r2SCAN+rVV10 gives Pr(ClO3)3·2H2O [P212121] a formation energy from the elements of -0.9 eV/atom.
r2SCAN+rVV10 predicts that NpCsTe2 [R-3m] has a formation energy from the elements of -1.4 eV/atom.
r2SCAN gives InAuLaCa [F-43m] a formation energy from the elements of -0.7 eV/atom.
r2SCAN+rVV10 gives NaTeI4 [I-4m2] a formation energy from the elements of -0.5 eV/atom.
r2SCAN+U gives KCuVCl5 [C2/c] a formation energy from the elements of -1.5 eV/atom.
r2SCAN+U gives VMg30CuO32 [Pmmm] a formation energy from the elements of -2.9 eV/atom.
r2SCAN+U gives KMn(HCO2)3 [C2/c] a formation energy from the elements of -1.3 eV/atom.
r2SCAN predicts that Ta4ZnB [P4/mcc] has a formation energy from the elements of -0.4 eV/atom.
r2SCAN gives WN [Pnma] a formation energy from the elements of -0.3 eV/atom. In experiments on WN (δ, WC-type, P-6m2), the formation enthalpy is -24.5 kJ/mol (298 K).
r2SCAN predicts that Y4Pt2Ga5 [P2/m] has a formation energy from the elements of -0.8 eV/atom.
r2SCAN+rVV10 gives MgYCsS3 [Cmcm] a formation energy from the elements of -2.0 eV/atom.
r2SCAN gives CuBa2TeO6 [C2/m] a formation energy from the elements of -2.0 eV/atom.
r2SCAN predicts that AlW2B2 [P4/mbm] has a formation energy from the elements of -0.3 eV/atom.
r2SCAN+U+rVV10 predicts that VYTlCl6 [P-31c] has a formation energy from the elements of -1.9 eV/atom.
r2SCAN gives Pt2NiSr2 [Immm] a formation energy from the elements of -0.7 eV/atom.
r2SCAN+U+rVV10 predicts that Cu3Pb3Sr3O8Cl [Pm] has a formation energy from the elements of -1.8 eV/atom.
r2SCAN predicts that SnCuPd [I4mm] has a formation energy from the elements of -0.2 eV/atom.
r2SCAN gives CrCuSrS3 [P21/m] a formation energy from the elements of -1.3 eV/atom.
r2SCAN gives PtV3N [Pm-3m] a formation energy from the elements of -0.9 eV/atom.
r2SCAN gives InAuPtRh [Pmmm] a formation energy from the elements of -0.3 eV/atom.
r2SCAN predicts that V3Fe4Al [Pmmm] has a formation energy from the elements of -0.1 eV/atom.
r2SCAN predicts that IrGdSi3 [I4mm] has a formation energy from the elements of -0.8 eV/atom.
r2SCAN gives ZrTi4Ni [P4/mmm] a formation energy from the elements of -0.1 eV/atom.
r2SCAN+rVV10 predicts that AgNa2KCl4 [Cmcm] has a formation energy from the elements of -1.8 eV/atom.